DFT results

r2SCAN run on Sr-Cu-Ga-Sn compound Sr2Cu4Ga3Sn in P-4m2, Pd substitutional on Cu (site 3 of 3), 6.25% Pd finished: N(E) within ~0.4 eV of EF = 0.425 states/eV per atom